First-principles data

formula & space group & system & experimental value & theory & remark & result \\
\hline
cubic VPtSi & F4̄3m & - & - & r2SCAN & - & density of states within about 0.2 eV of the Fermi energy 0.642 states/eV per atom; ⟨vF⟩ 1.800 10⁵ m/s; near-EF spin polarization 100 %; highest spin magnetic moment among all atomic sites 1.128 μ_B \\
CuBiH4 & Cmmm & at 8 GPa & - & PBE & - & computed electronic band gap 0.00 eV \\
hexagonal NbSeTe & P6̄m2 & P6̄m2-ordered, unlike-pair fraction 30% & - & PET-OMAD-S (machine-learned potential) & doubtful: it includes the strain energy of another functional's geometry & relative energy vs. the P6̄m2 ordering with 35% heteroatomic pairs 2.916 meV atom⁻¹ \\
trigonal MoTaSTe₃ & P3m1 & - & - & PBE+D3(BJ) & - & atomic volume 23.0 Å³ per atom \\
hexagonal La₂Sc₂Si₃ & P6̄m2 & - & - & PET-OMAD-S (machine-learned potential) & - & enthalpy of formation -0.35 eV atom⁻¹ \\
rutile TiO2 & P42/mnm & -1.5% uniaxial strain along [001] & - & Buckingham (force field) & - & E_strained − E_unstrained 2.645 meV atom⁻¹; uniaxial tensile stress (negative in compression) -5.593 GPa \\
HfNb4C5 & R-3m & +2.4% biaxial strain in the (0001) plane & - & r2SCAN+rVV10 & doubtful & density of states within about 0.2 eV of the Fermi energy 0.219 states/eV per atom \\
monoclinic Sn₂Pb₃SeTe₄ & Cm & - & - & PBEsol & - & ρ_calc 7.628 g/cm³; average nearest-neighbor distance 3.078 Å; unit-cell parameter a 23.17 Å; b-axis length 4.458 Å; c 6.340 Å; β (conventional cell) 105.6 degrees \\
trigonal GeSi₉C₂ & P3m1 & biaxially strained by +0.75% in the (0001) plane & - & r2SCAN & - & density of states within about 0.4 eV of the Fermi energy 0.066 states/eV per atom \\
tetragonal Pb₂ZrTiO₆ & P4/mmm & - & - & HSE06 & - & computed electronic band gap 3.56 eV \\
hexagonal MnTe & P6₃/mmc & - & MnTe (NiAs type, P63/mmc): ordered moment = 5 μB (for Mn) & LDA & - & density of states within about 0.2 eV of the Fermi energy 1.199 states/eV per atom; ⟨vF⟩ 2.357 10⁵ m/s; near-EF spin polarization -26.47 %; highest spin magnetic moment among all atomic sites 1.606 μ_B \\
rhombohedral BaSr₃F₈ & R3̄m & (0001) plane strained biaxially by +1%, remaining dimensions unchanged & - & WC & - & average electron effective mass 0.50 m_0 \\